Relaxed structures from a DFT study of Mo on Si's site at the Si core of the basal 30° Shockley partial in SiC (P63mc)

They can include metastable forms and reference structures, such as a clean host or a free molecule. Learned potentials proposed many of the starting structures, and made any amorphous part.

The defect in the dipole's cell (C448MoSi447, net moment 2 μB), relaxed in r2SCAN:
896
Lattice="19.1785 -20.1684 -0.681 18.2296 20.1684 0.7312 0 0 12.3107" pbc="T T T"
Si 11.869 0.266 0.045
Si 20.815 -2.199 0.132
C 15.395 -0.329 0.086
C 17.272 -17.955 0.19
Si 20.836 -17.332 0.193
C 20.888 -15.441 0.247
C 20.895 -5.353 0.24
Si 19.104 -4.728 0.228
C 19.05 -2.833 0.157
C 24.429 -2.799 0.185
Si 15.491 -2.218 0.192
Si 26.207 -2.144 0.199
C 15.554 -15.432 0.286
Si 19.114 -14.808 0.258
C 19.141 -12.912 0.289
C 24.502 -12.927 0.312
Si 15.585 -12.286 0.325
Si 20.925 -12.289 0.29
C 15.593 -10.402 0.324
C 20.932 -10.398 0.301
Si 17.369 -9.771 0.301
Si 22.713 -9.763 0.321
C 17.362 -7.878 0.283
C 22.705 -7.862 0.315
Si 15.582 -7.26 0.298
Si 20.917 -7.244 0.282
C 15.562 -5.374 0.271
Si 13.781 -4.755 0.311
Si 24.469 -4.699 0.276
C 13.742 -2.862 0.275
Si 10.25 -2.317 0.336
C 13.806 -12.9 0.365
C 10.257 -10.388 0.427
C 26.287 -10.404 0.382
Si 12.037 -9.773 0.376
Si 28.07 -9.769 0.448
C 12.033 -7.891 0.356
Si 10.253 -7.284 0.417
Si 26.281 -7.219 0.389
C 10.249 -5.412 0.42
C 26.274 -5.311 0.356
C 28.065 -7.856 0.474
Si 8.479 -4.784 0.494
Si 29.887 -4.68 0.54
C 8.487 -2.906 0.533
C 31.665 -5.338 0.592
C 29.918 -2.741 0.598
Si 4.999 -2.221 0.648
Si 8.668 0.248 0.59
C 3.22 -2.844 0.663
Si 31.772 -2.185 0.681
C 5.075 -0.327 0.746
C 31.972 -0.317 0.819
Si 3.327 0.313 0.774
Si 35.424 0.322 0.832
Mo 29.976 0.212 0.915
C 3.427 2.203 0.871
Si 7.051 2.788 0.936
C 8.848 2.115 0.987
Si 33.742 2.848 0.961
C 7.091 4.685 0.994
Si 5.304 5.338 0.962
Si 7.112 7.86 1.038
C 30.207 2.31 1.05
Si 28.484 2.983 1.148
Si 10.698 5.297 1.12
Si 32.018 5.377 1.072
C 10.69 7.212 1.121
C 28.481 4.84 1.167
Si 26.706 5.429 1.242
C 26.705 7.304 1.232
Si 12.473 7.853 1.203
Si 28.487 7.907 1.173
C 12.464 9.754 1.213
Si 24.926 10.401 1.227
C 24.928 12.282 1.222
Si 12.468 12.928 1.244
C 24.992 2.258 1.317
C 12.498 4.684 1.256
C 23.18 4.756 1.322
Si 16.077 5.35 1.326
Si 21.403 5.375 1.342
C 16.053 7.246 1.282
C 21.383 7.266 1.308
Si 17.828 7.877 1.303
Si 23.153 7.899 1.284
C 17.818 9.766 1.29
C 23.149 9.778 1.265
Si 14.247 10.392 1.259
Si 19.596 10.4 1.291
C 14.25 12.295 1.279
C 19.603 12.293 1.297
Si 17.827 12.916 1.305
Si 23.158 12.91 1.268
C 17.852 14.806 1.336
C 23.174 14.792 1.299
Si 16.08 15.44 1.335
Si 21.41 15.432 1.334
Si 25.052 0.36 1.44
C 14.341 2.19 1.421
C 19.706 2.217 1.428
Si 12.525 2.786 1.352
Si 17.917 2.838 1.426
Si 23.218 2.869 1.372
C 17.865 4.727 1.357
C 16.131 17.336 1.395
Si 17.922 17.965 1.413
C 23.331 -0.298 1.524
Si 19.805 0.321 1.534
C 18.006 19.86 1.492
C 18.058 -0.321 1.574
Si 14.452 0.299 1.599
C 19.933 -17.958 1.718
Si 18.169 -17.327 1.737
C 16.393 -2.845 1.731
C 21.726 -2.823 1.694
Si 18.149 -2.209 1.685
Si 23.495 -2.182 1.688
C 12.663 -0.351 1.693
C 18.217 -15.438 1.792
Si 16.448 -14.803 1.824
Si 21.793 -14.815 1.795
C 21.819 -12.916 1.826
Si 18.252 -12.288 1.833
Si 23.606 -12.294 1.848
C 18.26 -10.4 1.838
Si 20.038 -9.767 1.836
C 14.694 -7.879 1.846
C 20.03 -7.871 1.823
Si 18.247 -7.252 1.815
C 18.224 -5.364 1.779
C 23.578 -5.335 1.817
Si 16.44 -4.738 1.791
Si 21.779 -4.718 1.774
C 27.186 -2.741 1.816
Si 12.828 -2.233 1.806
C 16.472 -12.91 1.855
Si 12.925 -12.272 1.915
C 12.928 -10.395 1.906
C 23.609 -10.397 1.866
Si 14.702 -9.769 1.866
Si 25.392 -9.762 1.911
C 25.385 -7.852 1.918
Si 12.913 -7.265 1.882
Si 23.595 -7.232 1.859
C 12.894 -5.378 1.866
Si 11.113 -4.757 1.942
Si 27.18 -4.666 1.902
C 11.067 -2.831 1.949
Si 9.364 -9.773 1.975
C 9.362 -7.897 1.961
Si 7.589 -7.275 2.021
Si 28.965 -7.223 2.029
C 7.598 -5.4 2.044
C 28.974 -5.312 2.047
Si 5.838 -4.749 2.103
Si 7.665 -2.259 2.115
Si 32.581 -4.722 2.158
C 5.876 -2.856 2.161
C 32.633 -2.829 2.226
Si 2.348 -2.208 2.213
Si 29.011 -2.197 2.192
C 7.827 -0.367 2.193
Si 34.432 -2.197 2.263
C 2.422 -0.313 2.29
Si 0.67 0.32 2.313
Si 6.027 0.287 2.275
C 34.531 -0.303 2.368
Si 32.769 0.34 2.398
Si 27.624 0.55 2.405
C 6.126 2.175 2.442
Si 4.345 2.82 2.427
C 32.85 2.227 2.5
C 4.395 4.713 2.485
Si 9.782 2.727 2.617
Si 31.098 2.876 2.578
C 9.792 4.646 2.623
C 31.13 4.765 2.625
Si 8.001 5.309 2.557
C 8.008 7.221 2.582
Si 9.793 7.849 2.65
C 29.143 -0.38 2.68
C 27.609 2.37 2.706
Si 29.371 5.423 2.696
C 29.376 7.3 2.705
C 9.787 9.755 2.676
Si 11.569 10.392 2.742
Si 25.844 2.924 2.827
C 25.824 4.796 2.799
Si 13.396 5.329 2.797
Si 24.052 5.4 2.846
C 13.375 7.231 2.758
C 18.721 7.256 2.849
C 24.042 7.284 2.821
Si 15.154 7.866 2.808
Si 20.493 7.886 2.845
Si 25.816 7.907 2.778
C 15.144 9.76 2.803
C 20.486 9.771 2.828
C 25.815 9.78 2.759
Si 16.925 10.395 2.826
Si 22.262 10.404 2.808
C 11.568 12.301 2.768
C 16.931 12.292 2.839
C 22.267 12.292 2.81
Si 15.152 12.916 2.827
Si 20.495 12.916 2.837
C 11.607 2.136 2.894
C 22.354 2.231 2.931
Si 15.239 2.824 2.949
C 15.191 4.714 2.866
C 20.526 4.737 2.893
Si 18.745 5.362 2.889
C 15.178 14.808 2.858
C 20.516 14.802 2.867
Si 18.749 15.437 2.884
C 18.796 17.331 2.942
C 26.025 -0.245 2.974
Si 22.44 0.337 3.047
C 17.038 2.207 2.975
Si 20.575 2.849 2.953
C 15.404 -0.334 3.13
C 20.696 -0.311 3.093
Si 17.149 0.311 3.088
C 19.048 -2.833 3.238
Si 20.811 -2.199 3.212
C 17.274 -17.954 3.268
Si 20.838 -17.332 3.268
C 20.889 -15.441 3.324
Si 19.115 -14.808 3.335
C 15.563 -5.375 3.345
C 20.894 -5.353 3.32
Si 19.102 -4.728 3.307
C 13.742 -2.866 3.331
C 24.44 -2.788 3.262
Si 15.491 -2.222 3.257
Si 26.225 -2.119 3.279
Si 11.792 0.255 3.294
C 15.556 -15.429 3.364
C 13.809 -12.896 3.445
C 19.142 -12.912 3.367
C 24.5 -12.924 3.389
Si 15.587 -12.284 3.401
Si 20.926 -12.289 3.367
C 15.593 -10.4 3.399
C 20.932 -10.398 3.378
Si 17.369 -9.77 3.378
Si 22.713 -9.764 3.399
C 12.033 -7.891 3.433
C 17.362 -7.878 3.359
C 22.704 -7.863 3.393
Si 15.582 -7.26 3.375
Si 20.917 -7.244 3.36
C 26.278 -5.305 3.434
Si 13.783 -4.757 3.383
Si 24.475 -4.691 3.354
C 10.256 -10.387 3.506
C 26.288 -10.405 3.459
Si 12.037 -9.772 3.452
Si 28.07 -9.769 3.525
C 28.066 -7.856 3.549
Si 10.253 -7.286 3.485
Si 26.282 -7.216 3.467
C 10.248 -5.415 3.491
Si 8.476 -4.79 3.583
Si 29.9 -4.715 3.63
C 8.475 -2.916 3.644
Si 10.229 -2.316 3.596
C 31.676 -5.36 3.672
C 3.221 -2.844 3.734
C 29.947 -2.83 3.705
Si 5 -2.221 3.717
Si 31.75 -2.19 3.771
C 5.084 -0.326 3.789
Si 3.331 0.312 3.831
Si 8.595 0.263 3.839
C 31.859 -0.292 3.929
Si 35.431 0.324 3.913
C 3.43 2.203 3.945
Si 7.037 2.803 4.02
Si 33.745 2.851 4.039
Si 5.3 5.343 4.04
Si 30.106 0.359 4.066
C 8.813 2.139 4.083
C 30.205 2.246 4.121
C 7.083 4.695 4.073
Si 7.111 7.859 4.116
C 10.219 -0.506 4.158
Si 28.473 2.93 4.233
C 28.485 4.804 4.246
Si 10.7 5.297 4.194
Si 32.022 5.384 4.151
C 10.691 7.211 4.197
C 12.503 4.688 4.328
Si 26.711 5.417 4.32
C 26.709 7.297 4.31
Si 12.473 7.852 4.28
Si 28.487 7.909 4.251
C 12.465 9.753 4.29
C 23.149 9.778 4.342
Si 14.249 10.388 4.337
Si 24.926 10.402 4.305
C 24.929 12.283 4.299
Si 12.474 12.918 4.323
Si 23.158 12.91 4.344
C 24.995 2.264 4.393
Si 12.538 2.796 4.424
Si 23.222 2.868 4.448
C 17.864 4.725 4.436
C 23.181 4.755 4.4
Si 16.076 5.349 4.404
Si 21.404 5.375 4.42
C 16.052 7.245 4.359
C 21.383 7.266 4.386
Si 17.827 7.876 4.38
Si 23.153 7.898 4.361
C 17.818 9.765 4.368
Si 19.596 10.399 4.369
C 14.254 12.288 4.356
C 19.603 12.293 4.375
Si 17.828 12.915 4.383
C 17.853 14.805 4.414
C 23.174 14.793 4.372
Si 16.082 15.439 4.412
Si 21.41 15.432 4.41
Si 25.106 0.373 4.498
C 14.358 2.192 4.493
C 19.703 2.216 4.507
Si 17.915 2.836 4.505
C 16.135 17.334 4.473
Si 17.924 17.965 4.491
C 23.359 -0.288 4.587
Si 19.795 0.321 4.615
C 18.009 19.86 4.572
C 12.848 -0.366 4.75
C 18.04 -0.319 4.655
Si 14.537 0.298 4.661
C 19.937 -17.959 4.795
Si 18.171 -17.328 4.815
C 16.382 -2.842 4.81
C 21.73 -2.82 4.769
Si 18.141 -2.208 4.763
Si 23.501 -2.174 4.761
C 18.218 -15.438 4.87
Si 16.449 -14.802 4.902
Si 21.79 -14.811 4.873
C 16.472 -12.909 4.933
C 21.818 -12.913 4.904
Si 18.253 -12.288 4.911
Si 23.606 -12.294 4.927
C 18.259 -10.4 4.916
C 23.609 -10.397 4.945
Si 14.707 -9.775 4.944
Si 20.038 -9.767 4.914
C 14.705 -7.892 4.924
C 20.028 -7.871 4.901
Si 18.245 -7.252 4.893
Si 23.596 -7.232 4.935
C 12.928 -5.417 4.943
C 18.221 -5.363 4.857
C 23.58 -5.336 4.892
Si 16.435 -4.737 4.87
Si 21.781 -4.717 4.85
C 27.198 -2.73 4.892
Si 12.874 -2.26 4.88
Si 12.925 -12.271 4.992
C 12.928 -10.393 4.984
Si 25.393 -9.762 4.989
C 9.365 -7.889 5.04
C 25.386 -7.85 4.995
Si 12.93 -7.285 4.96
Si 11.154 -4.837 5.017
Si 27.188 -4.661 4.978
C 11.168 -3.007 5.019
Si 9.365 -9.769 5.053
Si 7.588 -7.277 5.1
Si 28.963 -7.231 5.109
C 7.59 -5.404 5.124
C 28.971 -5.33 5.128
Si 5.829 -4.755 5.181
Si 32.585 -4.726 5.233
C 5.844 -2.869 5.24
Si 7.602 -2.25 5.197
Si 29.028 -2.148 5.223
C 32.641 -2.83 5.298
Si 2.356 -2.208 5.29
Si 34.437 -2.201 5.338
C 7.616 -0.357 5.293
C 2.442 -0.313 5.367
C 34.533 -0.305 5.435
Si 0.68 0.318 5.39
Si 5.93 0.303 5.366
Si 32.782 0.333 5.466
C 6.102 2.189 5.522
Si 4.335 2.832 5.507
C 29.17 -0.265 5.556
C 32.852 2.224 5.572
Si 31.101 2.871 5.647
C 4.389 4.721 5.563
Si 8.003 5.31 5.634
Si 9.8 2.74 5.685
C 9.797 4.652 5.7
C 31.13 4.758 5.694
C 8.008 7.221 5.66
Si 9.793 7.848 5.728
C 27.592 2.371 5.782
Si 29.373 5.422 5.765
C 13.374 7.228 5.837
C 29.378 7.298 5.778
C 9.787 9.753 5.754
C 25.816 9.78 5.836
Si 11.569 10.39 5.82
C 11.569 12.297 5.846
C 10.245 -0.515 5.898
Si 25.838 2.929 5.903
C 15.19 4.713 5.947
C 25.822 4.798 5.879
Si 13.393 5.326 5.878
Si 24.051 5.401 5.923
C 18.721 7.256 5.926
C 24.042 7.285 5.898
Si 15.154 7.865 5.886
Si 20.494 7.885 5.923
Si 25.818 7.905 5.854
C 15.144 9.757 5.882
C 20.486 9.771 5.906
Si 16.925 10.394 5.904
Si 22.262 10.404 5.886
C 16.932 12.29 5.917
C 22.268 12.293 5.887
Si 15.154 12.914 5.905
Si 20.496 12.916 5.915
C 15.18 14.806 5.936
C 20.519 14.803 5.945
C 25.948 -0.286 6.042
C 11.639 2.155 5.954
C 22.359 2.23 6.009
Si 15.236 2.823 6.029
Si 20.578 2.848 6.03
C 20.528 4.736 5.97
Si 18.746 5.361 5.966
Si 18.751 15.437 5.962
C 18.8 17.331 6.02
Si 22.456 0.336 6.115
C 17.035 2.207 6.057
C 15.395 -0.329 6.242
C 20.707 -0.311 6.166
Si 11.869 0.266 6.2
Si 17.145 0.312 6.186
Si 27.591 0.553 6.151
C 17.274 -17.955 6.344
Si 20.838 -17.331 6.348
C 19.05 -2.833 6.313
C 24.429 -2.801 6.337
Si 15.491 -2.218 6.348
Si 20.815 -2.199 6.288
Si 26.207 -2.139 6.347
C 15.555 -15.432 6.441
C 20.889 -15.441 6.402
Si 19.115 -14.807 6.414
C 19.142 -12.912 6.445
Si 20.926 -12.289 6.445
C 17.361 -7.878 6.439
Si 20.917 -7.244 6.437
C 15.562 -5.374 6.426
C 20.895 -5.353 6.396
Si 19.103 -4.728 6.383
Si 24.471 -4.698 6.43
C 13.742 -2.862 6.43
C 13.807 -12.9 6.521
C 24.501 -12.927 6.467
Si 15.586 -12.286 6.48
C 15.593 -10.401 6.48
C 20.932 -10.398 6.456
C 26.287 -10.406 6.537
Si 12.036 -9.772 6.531
Si 17.369 -9.771 6.456
Si 22.713 -9.763 6.476
C 12.033 -7.89 6.511
C 22.704 -7.862 6.47
Si 15.582 -7.259 6.453
Si 26.283 -7.215 6.543
C 26.278 -5.302 6.509
Si 13.781 -4.755 6.466
Si 10.25 -2.317 6.491
C 10.257 -10.389 6.583
Si 28.069 -9.772 6.603
C 28.064 -7.861 6.628
Si 10.253 -7.284 6.572
C 10.249 -5.412 6.576
Si 8.479 -4.784 6.649
C 31.674 -5.354 6.747
Si 29.896 -4.706 6.693
C 8.487 -2.905 6.689
Si 8.668 0.248 6.745
C 3.221 -2.844 6.818
C 29.944 -2.811 6.751
Si 4.999 -2.221 6.803
Si 31.757 -2.194 6.839
C 5.076 -0.327 6.901
Si 3.328 0.313 6.929
C 31.892 -0.298 6.985
Si 35.426 0.322 6.988
C 3.428 2.203 7.026
Si 30.158 0.346 7.063
C 8.848 2.115 7.142
Si 7.051 2.787 7.091
Si 33.744 2.848 7.116
C 7.091 4.685 7.149
Si 5.304 5.338 7.117
C 30.209 2.246 7.185
Si 32.02 5.378 7.227
Si 7.111 7.859 7.193
Si 28.484 2.97 7.301
C 28.492 4.827 7.321
Si 10.698 5.296 7.275
C 10.69 7.211 7.277
Si 28.488 7.906 7.329
C 12.498 4.684 7.412
Si 26.712 5.42 7.397
C 16.053 7.246 7.437
C 26.709 7.298 7.387
Si 12.473 7.852 7.359
Si 23.154 7.897 7.439
C 12.465 9.752 7.368
C 17.818 9.765 7.446
C 23.149 9.777 7.42
Si 14.249 10.388 7.414
Si 19.597 10.399 7.446
Si 24.926 10.4 7.383
C 14.254 12.289 7.434
C 24.928 12.281 7.377
Si 12.473 12.92 7.4
Si 23.158 12.909 7.424
C 25 2.251 7.473
Si 12.525 2.786 7.508
Si 23.225 2.865 7.528
C 17.866 4.726 7.513
C 23.183 4.753 7.478
Si 16.077 5.35 7.482
Si 21.405 5.373 7.498
C 21.384 7.265 7.464
Si 17.828 7.876 7.458
C 19.604 12.293 7.453
Si 17.828 12.915 7.461
C 17.853 14.805 7.491
C 23.174 14.792 7.454
Si 16.082 15.438 7.49
Si 21.41 15.432 7.49
Si 25.077 0.351 7.594
C 14.341 2.19 7.577
C 19.706 2.216 7.584
Si 17.918 2.837 7.582
C 16.135 17.334 7.551
Si 17.925 17.964 7.568
C 18.007 19.86 7.646
C 18.06 -0.321 7.73
C 23.344 -0.298 7.682
Si 19.807 0.321 7.691
C 21.727 -2.823 7.848
Si 18.149 -2.209 7.84
Si 23.498 -2.183 7.841
C 12.663 -0.351 7.848
Si 14.452 0.299 7.755
C 19.934 -17.958 7.872
Si 18.17 -17.326 7.891
C 18.218 -15.437 7.947
C 18.225 -5.364 7.934
Si 16.44 -4.738 7.947
Si 21.78 -4.718 7.928
C 16.393 -2.845 7.886
Si 16.449 -14.803 7.979
Si 21.793 -14.815 7.951
C 16.472 -12.91 8.009
C 21.819 -12.916 7.982
Si 18.253 -12.288 7.989
Si 23.606 -12.294 8.004
C 18.26 -10.4 7.994
C 23.609 -10.397 8.022
Si 14.702 -9.77 8.022
Si 20.038 -9.767 7.992
C 14.694 -7.879 8.001
C 20.03 -7.871 7.978
Si 12.913 -7.265 8.038
Si 18.247 -7.252 7.97
Si 23.596 -7.232 8.013
C 12.894 -5.378 8.021
C 23.579 -5.337 7.971
C 27.205 -2.725 7.965
Si 12.828 -2.233 7.962
Si 12.925 -12.273 8.07
C 12.927 -10.395 8.062
Si 9.364 -9.774 8.13
Si 25.393 -9.763 8.065
C 9.362 -7.897 8.117
C 25.385 -7.852 8.07
Si 11.113 -4.757 8.098
Si 27.189 -4.66 8.054
C 11.067 -2.831 8.105
Si 7.589 -7.275 8.176
Si 28.964 -7.23 8.184
C 7.598 -5.4 8.199
C 28.972 -5.327 8.198
Si 5.838 -4.749 8.258
Si 32.582 -4.725 8.31
C 5.876 -2.856 8.316
Si 7.665 -2.259 8.271
Si 29.055 -2.164 8.28
C 7.828 -0.367 8.348
C 32.634 -2.828 8.377
Si 2.349 -2.208 8.368
Si 34.434 -2.201 8.417
C 2.424 -0.313 8.445
Si 6.027 0.287 8.43
C 34.53 -0.306 8.514
Si 0.673 0.32 8.466
Si 32.773 0.329 8.549
Si 27.641 0.544 8.509
C 29.285 -0.298 8.57
C 6.127 2.175 8.598
C 32.851 2.221 8.65
Si 4.345 2.82 8.582
C 4.395 4.713 8.64
Si 31.098 2.865 8.726
Si 8.001 5.309 8.712
C 8.008 7.221 8.737
Si 9.781 2.727 8.773
C 9.792 4.645 8.778
C 31.128 4.753 8.772
Si 9.793 7.848 8.806
C 9.787 9.754 8.832
C 27.624 2.365 8.865
Si 29.372 5.42 8.852
C 13.375 7.231 8.913
C 29.377 7.297 8.86
Si 25.818 7.904 8.933
C 25.815 9.778 8.914
Si 11.569 10.39 8.898
C 11.569 12.297 8.923
C 11.607 2.136 9.05
Si 25.856 2.917 8.982
C 15.191 4.714 9.021
C 20.527 4.736 9.048
C 25.829 4.79 8.955
Si 13.396 5.329 8.953
Si 18.746 5.361 9.044
Si 24.056 5.397 9.001
C 18.721 7.255 9.004
C 24.044 7.282 8.976
Si 15.154 7.866 8.964
Si 20.494 7.885 9
C 15.144 9.758 8.96
C 20.486 9.771 8.983
Si 16.926 10.394 8.982
Si 22.262 10.403 8.964
C 16.932 12.291 8.995
C 22.267 12.291 8.965
Si 15.153 12.914 8.983
Si 20.495 12.915 8.992
C 15.179 14.807 9.013
C 20.517 14.802 9.023
Si 18.75 15.436 9.04
C 17.038 2.206 9.13
C 22.357 2.23 9.087
Si 15.239 2.824 9.104
Si 20.577 2.848 9.108
C 18.797 17.33 9.097
C 20.702 -0.311 9.249
C 26.057 -0.253 9.152
Si 17.149 0.311 9.243
Si 22.45 0.335 9.203
C 15.404 -0.334 9.286
C 17.275 -17.954 9.42
Si 20.838 -17.332 9.424
C 19.049 -2.833 9.394
C 24.442 -2.791 9.412
Si 15.491 -2.222 9.412
Si 20.814 -2.199 9.367
Si 26.228 -2.127 9.429
Si 11.792 0.255 9.449
C 15.556 -15.431 9.517
C 20.889 -15.441 9.48
Si 19.115 -14.808 9.491
C 19.142 -12.912 9.522
C 24.5 -12.924 9.545
Si 20.926 -12.289 9.522
C 20.932 -10.398 9.534
Si 17.369 -9.771 9.533
C 17.362 -7.878 9.515
C 22.704 -7.863 9.548
Si 15.582 -7.26 9.53
Si 20.917 -7.244 9.515
C 15.563 -5.375 9.5
C 20.894 -5.353 9.475
Si 13.783 -4.757 9.538
Si 19.103 -4.728 9.462
Si 24.475 -4.694 9.506
C 13.743 -2.866 9.487
C 13.808 -12.9 9.597
Si 15.586 -12.286 9.556
C 15.593 -10.401 9.554
C 26.288 -10.405 9.614
Si 12.037 -9.773 9.607
Si 22.713 -9.764 9.554
C 12.033 -7.891 9.588
Si 10.252 -7.286 9.64
Si 26.282 -7.218 9.618
C 10.248 -5.415 9.646
C 26.277 -5.31 9.581
C 10.256 -10.388 9.661
Si 28.07 -9.77 9.681
C 28.066 -7.857 9.707
Si 8.476 -4.79 9.738
C 31.672 -5.356 9.824
Si 29.892 -4.712 9.767
C 8.474 -2.916 9.8
C 29.935 -2.825 9.823
Si 10.229 -2.316 9.751
C 3.221 -2.843 9.89
Si 5 -2.221 9.872
Si 31.747 -2.19 9.921
C 5.084 -0.326 9.945
Si 3.331 0.312 9.987
Si 8.594 0.263 9.994
C 31.868 -0.297 10.076
Si 30.11 0.349 10.107
Si 35.435 0.324 10.061
C 3.43 2.203 10.101
C 8.813 2.139 10.239
Si 7.037 2.803 10.176
Si 33.744 2.85 10.192
C 7.083 4.695 10.228
Si 5.3 5.343 10.196
C 10.219 -0.506 10.313
C 30.21 2.237 10.267
Si 10.7 5.297 10.35
Si 32.02 5.378 10.304
Si 7.111 7.859 10.271
Si 28.481 2.929 10.387
C 28.488 4.804 10.402
C 10.691 7.211 10.353
Si 12.473 7.852 10.436
Si 28.488 7.908 10.407
C 12.465 9.753 10.447
C 25 2.262 10.548
C 12.503 4.688 10.483
Si 26.714 5.416 10.476
C 16.052 7.245 10.515
C 21.384 7.266 10.541
C 26.71 7.296 10.465
Si 17.828 7.876 10.536
Si 23.154 7.898 10.516
C 17.818 9.765 10.524
C 23.149 9.778 10.497
Si 14.249 10.389 10.492
Si 19.596 10.399 10.524
Si 24.926 10.401 10.459
C 14.253 12.289 10.512
C 19.603 12.293 10.531
C 24.929 12.283 10.454
Si 12.472 12.92 10.477
Si 17.827 12.915 10.539
Si 23.158 12.91 10.499
C 23.174 14.793 10.527
C 14.358 2.192 10.648
Si 12.538 2.796 10.579
Si 23.224 2.867 10.603
C 17.864 4.725 10.591
C 23.182 4.754 10.555
Si 16.076 5.349 10.56
Si 21.404 5.374 10.574
C 17.853 14.805 10.57
Si 16.082 15.438 10.568
Si 21.41 15.432 10.565
C 16.135 17.333 10.627
Si 17.925 17.965 10.646
C 23.37 -0.29 10.747
Si 25.119 0.372 10.661
C 19.703 2.216 10.661
Si 17.915 2.836 10.66
C 18.013 19.86 10.723
C 18.041 -0.319 10.809
Si 14.537 0.298 10.817
Si 19.796 0.32 10.768
C 21.733 -2.82 10.924
Si 18.142 -2.208 10.918
Si 23.504 -2.176 10.915
C 12.848 -0.366 10.905
C 19.936 -17.959 10.95
Si 18.17 -17.328 10.97
C 18.217 -15.438 11.025
Si 21.79 -14.811 11.029
Si 18.245 -7.252 11.048
C 18.221 -5.363 11.012
C 23.58 -5.336 11.046
Si 16.435 -4.737 11.025
Si 21.782 -4.717 11.005
C 16.382 -2.842 10.965
C 27.166 -2.764 11.043
Si 12.874 -2.26 11.035
Si 16.447 -14.803 11.057
C 16.471 -12.91 11.087
C 21.817 -12.913 11.06
Si 12.925 -12.272 11.147
Si 18.252 -12.289 11.066
Si 23.606 -12.294 11.082
C 12.929 -10.394 11.139
C 18.259 -10.4 11.072
C 23.609 -10.397 11.1
Si 14.707 -9.775 11.099
Si 20.038 -9.768 11.07
Si 25.393 -9.762 11.144
C 14.705 -7.892 11.079
C 20.029 -7.871 11.056
C 25.386 -7.851 11.149
Si 12.93 -7.285 11.115
Si 23.596 -7.232 11.09
C 12.928 -5.417 11.099
Si 27.173 -4.675 11.132
Si 9.366 -9.769 11.208
C 9.365 -7.889 11.195
Si 11.154 -4.837 11.172
C 11.168 -3.007 11.174
Si 7.588 -7.277 11.255
Si 28.964 -7.225 11.265
C 7.59 -5.404 11.279
C 28.969 -5.316 11.281
Si 5.829 -4.755 11.337
Si 28.976 -2.182 11.308
Si 32.582 -4.724 11.384
C 5.844 -2.869 11.396
C 32.636 -2.832 11.447
Si 7.602 -2.251 11.352
Si 2.355 -2.208 11.446
C 7.616 -0.357 11.449
C 29.025 -0.326 11.44
Si 34.436 -2.197 11.49
C 2.441 -0.313 11.522
Si 0.678 0.318 11.545
Si 5.93 0.303 11.521
C 34.546 -0.304 11.579
Si 32.793 0.337 11.612
C 6.102 2.189 11.678
C 32.856 2.225 11.725
Si 4.335 2.832 11.663
C 4.389 4.721 11.719
Si 9.8 2.74 11.84
Si 31.1 2.859 11.807
C 31.13 4.757 11.846
Si 8.003 5.31 11.789
C 8.008 7.222 11.815
C 27.591 2.381 11.939
C 9.797 4.653 11.855
Si 29.373 5.422 11.922
C 29.378 7.299 11.934
Si 9.793 7.848 11.883
C 9.787 9.754 11.91
C 25.82 4.802 12.034
Si 13.393 5.326 12.034
C 13.374 7.229 11.992
Si 15.154 7.866 12.042
Si 25.817 7.907 12.009
C 15.143 9.759 12.038
C 25.816 9.782 11.99
Si 11.569 10.392 11.976
Si 22.262 10.404 12.041
C 11.568 12.301 12.002
C 22.268 12.293 12.042
C 10.245 -0.515 12.053
C 11.639 2.155 12.109
Si 25.836 2.934 12.057
C 15.19 4.713 12.102
C 20.528 4.737 12.125
Si 18.746 5.361 12.121
Si 24.05 5.403 12.078
C 18.721 7.256 12.081
C 24.041 7.287 12.053
Si 20.494 7.886 12.078
C 20.486 9.771 12.061
Si 16.925 10.394 12.06
C 16.931 12.291 12.073
Si 15.152 12.915 12.06
Si 20.496 12.916 12.07
C 15.178 14.807 12.091
C 20.518 14.803 12.1
Si 18.75 15.438 12.118
C 25.959 -0.276 12.232
Si 27.609 0.557 12.231
C 17.035 2.207 12.212
C 22.358 2.23 12.162
Si 15.236 2.823 12.185
Si 20.577 2.848 12.184
C 18.799 17.332 12.175
C 20.704 -0.311 12.319
Si 17.145 0.312 12.341
Si 22.452 0.336 12.268
